Simulation summary

r2SCAN+rVV10 predicts that silver replacing nickel (Ag<sub>Ni</sub>) (next to 4 Ni and 8 Pt) in NiPt [C2/m] (site fraction 1/16) has a near-Fermi-level density of states (DOS, window half-width ≈ 0.4 eV) of 0.988 states/eV per atom, a spin polarization P close to the Fermi level of -50.73 %, a net spin magnetic moment per cell of 17.87 μ_B and a maximum site-projected spin moment of 1.000 μ_B.
DFT-PBEsol predicts that manganese replacing titanium (Mn<sub>Ti</sub>) in C15 TiCr<sub>2</sub> (site fraction 1/8) has a near-Fermi-level density of states (DOS, window half-width ≈ 0.4 eV) of 0.787 states/eV per atom, a spin polarization P close to the Fermi level of 14.16 %, a net spin magnetic moment per cell of 1.342 μ_B and a maximum site-projected spin moment of 2.011 μ_B.
DFT-PBEsol gives Ir3Rh5Co8 [P3m1] a near-Fermi-level density of states (DOS, window half-width ≈ 0.4 eV) of 1.184 states/eV per atom, a spin polarization P close to the Fermi level of -21.07 % and a maximum site-projected spin moment of 1.813 μ_B.
DFT-r2SCAN predicts that Hf<sub>4</sub>Ti<sub>3</sub>N<sub>7</sub> [R3m] has a near-Fermi-level density of states (DOS, window half-width ≈ 0.4 eV) of 0.352 states/eV per atom.
DFT-PBEsol gives Ti<sub>6</sub>Cu<sub>5</sub>Al [P4mm] a near-Fermi-level density of states (DOS, window half-width ≈ 0.4 eV) of 0.585 states/eV per atom.
PBEsol+SOC gives iron replacing ruthenium (Fe<sub>Ru</sub>) in RuSn<sub>2</sub> [I4/mcm] (Fe doping level: 25%) a near-Fermi-level density of states (DOS, window half-width ≈ 0.4 eV) of 0.686 states/eV per atom, a net spin magnetic moment per cell of 2.223 μ_B, a maximum site-projected spin moment of 2.037 μ_B and a maximum absolute m<sub>orb</sub> over all atomic sites of 0.084 μ_B.
DFT-PBEsol gives a neutral hafnium-on-gallium antisite (Hf<sub>Ga</sub>) in Hf<sub>10</sub>Ga<sub>6</sub>C [P-31m] (cell size N<sub>atoms</sub> = 34) a near-Fermi-level density of states (DOS, window half-width ≈ 0.4 eV) of 0.729 states/eV per atom.
DFT-r2SCAN predicts that cadmium replacing magnesium (Cd<sub>Mg</sub>) (next to 4 Mg and 4 Zr) in Mg<sub>2</sub>ZrRh [F-43m] (site fraction 1/16) has a near-Fermi-level density of states (DOS, window half-width ≈ 0.4 eV) of 0.791 states/eV per atom.
rVV10 predicts that zirconium replacing hafnium (Zr<sub>Hf</sub>) in HfSe<sub>3</sub> [P2<sub>1</sub>/m] (site fraction 1/8) has a near-Fermi-level density of states (DOS, window half-width ≈ 0.4 eV) of 0.137 states/eV per atom.
DFT (LDA) gives hafnium replacing yttrium (Hf<sub>Y</sub>) in Y<sub>2</sub>Pt<sub>2</sub>Bi [P4/mbm] (site fraction 1/12) (remark: doubtful) a near-Fermi-level density of states (DOS, window half-width ≈ 0.4 eV) of 0.433 states/eV per atom.
DFT-r2SCAN predicts that a neutral Pd vacancy (11-fold site) in Pd6Sb2P [P31m] (27-atom cell) has a near-Fermi-level density of states (DOS, window half-width ≈ 0.4 eV) of 0.481 states/eV per atom.
DFT-HSE06 predicts that a neutral missing tellurium atom (V<sub>Te</sub>) in ScAsTe [P4/nmm] (cell size N<sub>atoms</sub> = 24) (remark: doubtful) has a near-Fermi-level density of states (DOS, window half-width ≈ 0.4 eV) of 0.175 states/eV per atom.
BEEF-vdW predicts that Ca<sub>2</sub>LaIn<sub>9</sub> [P4/mmm] has a near-Fermi-level density of states (DOS, window half-width ≈ 0.4 eV) of 0.527 states/eV per atom.
DFT-PBEsol predicts that a neutral boron interstitial (B<sub>i</sub>) in Nb<sub>2</sub>FeB<sub>2</sub> [P4/mbm] (cell size N<sub>atoms</sub> = 30) has a near-Fermi-level density of states (DOS, window half-width ≈ 0.4 eV) of 0.496 states/eV per atom, a spin polarization P close to the Fermi level of 22.14 %, a net spin magnetic moment per cell of 9.783 μ_B and a maximum site-projected spin moment of 1.752 μ_B.
DFT-HSE06 predicts that a neutral lanthanum-on-gallium antisite (La<sub>Ga</sub>) (12-fold site) in LaAuGa<sub>5</sub> [P4/mmm] (cell size N<sub>atoms</sub> = 28) has a near-Fermi-level density of states (DOS, window half-width ≈ 0.4 eV) of 0.311 states/eV per atom.
DFT (LDA) predicts that a neutral missing silver atom (V<sub>Ag</sub>) (site 3 of 4) in Ag<sub>5</sub>Al<sub>7</sub> [Pm] (cell size N<sub>atoms</sub> = 24) has a near-Fermi-level density of states (DOS, window half-width ≈ 0.4 eV) of 0.309 states/eV per atom.
DFT-r2SCAN gives Zr2IrCo [P4/mmm] (remark: not the ground state) a near-Fermi-level density of states (DOS, window half-width ≈ 0.4 eV) of 0.574 states/eV per atom, a spin polarization P close to the Fermi level of 33.28 % and a maximum site-projected spin moment of 1.701 μ_B.
DFT-r2SCAN gives Zr2ZnPd8Ag [I4mm] (middle pair) a near-Fermi-level density of states (DOS, window half-width ≈ 0.4 eV) of 0.199 states/eV per atom.
DFT-HSE06 predicts that Nb<sub>3</sub>B<sub>2</sub> [P4/mbm] has a near-Fermi-level density of states (DOS, window half-width ≈ 0.4 eV) of 0.231 states/eV per atom.
WC gives cobalt replacing platinum (Co<sub>Pt</sub>) (14-fold site) in CaSc<sub>2</sub>Pt<sub>3</sub> [P4/mmm] (site fraction 1/12) a near-Fermi-level density of states (DOS, window half-width ≈ 0.4 eV) of 0.531 states/eV per atom.
DFT-r2SCAN gives Hf<sub>3</sub>Cr<sub>2</sub>C<sub>2</sub>N<sub>3</sub> [R3m] a near-Fermi-level density of states (DOS, window half-width ≈ 0.4 eV) of 0.329 states/eV per atom, a spin polarization P close to the Fermi level of 22.91 % and a maximum site-projected spin moment of 2.403 μ_B.
DFT-PBEsol gives a neutral titanium-on-tin antisite (Ti<sub>Sn</sub>) in MgTi<sub>2</sub>Sn [P4/mmm] (cell size N<sub>atoms</sub> = 32) a near-Fermi-level density of states (DOS, window half-width ≈ 0.4 eV) of 1.065 states/eV per atom.
DFT-PBEsol predicts that manganese replacing silicon (Mn<sub>Si</sub>) in B20 NiSi [P2<sub>1</sub>3] (site fraction 1/16) has a near-Fermi-level density of states (DOS, window half-width ≈ 0.4 eV) of 0.409 states/eV per atom, a spin polarization P close to the Fermi level of -15.35 %, a net spin magnetic moment per cell of 2.94 μ_B and a maximum site-projected spin moment of 2.657 μ_B.
WC predicts that Sc2RuNi [Fm-3m] has a near-Fermi-level density of states (DOS, window half-width ≈ 0.4 eV) of 0.461 states/eV per atom.
r2SCAN+rVV10 gives SrRhGeSi<sub>2</sub> [I4mm] a near-Fermi-level density of states (DOS, window half-width ≈ 0.4 eV) of 0.360 states/eV per atom.
BLYP gives PdCuSn<sub>4</sub> [Fmmm] a near-Fermi-level density of states (DOS, window half-width ≈ 0.4 eV) of 0.424 states/eV per atom.
optPBE-vdW gives Cu<sub>6</sub>InSi [Pmm2] a near-Fermi-level density of states (DOS, window half-width ≈ 0.4 eV) of 0.284 states/eV per atom.
DFT-PBEsol predicts that ZrMoO<sub>4</sub> [Cmmm] has a near-Fermi-level density of states (DOS, window half-width ≈ 0.4 eV) of 0.365 states/eV per atom, a spin polarization P close to the Fermi level of 87.20 % and a maximum site-projected spin moment of 1.228 μ_B.
DFT-PBEsol predicts that a neutral titanium interstitial (Ti<sub>i</sub>) in ordered Sc<sub>7</sub>Hf<sub>0.5</sub>Ti<sub>0.5</sub> [Amm2] (cell size N<sub>atoms</sub> = 32) has a near-Fermi-level density of states (DOS, window half-width ≈ 0.4 eV) of 1.457 states/eV per atom.
HISS predicts that a neutral calcium interstitial (Ca<sub>i</sub>) in Ca<sub>3</sub>Mg<sub>8</sub>La [R3m] (cell size N<sub>atoms</sub> = 48) has a near-Fermi-level density of states (DOS, window half-width ≈ 0.4 eV) of 0.533 states/eV per atom.
DFT-HSE06 gives ErAuCu<sub>4</sub> [F-43m] a near-Fermi-level density of states (DOS, window half-width ≈ 0.4 eV) of 0.974 states/eV per atom, a spin polarization P close to the Fermi level of -60.34 % and a maximum site-projected spin moment of 2.927 μ_B.
DFT (LDA) gives Mg<sub>3</sub>ZrCu<sub>8</sub> [P3m1] a near-Fermi-level density of states (DOS, window half-width ≈ 0.4 eV) of 0.432 states/eV per atom.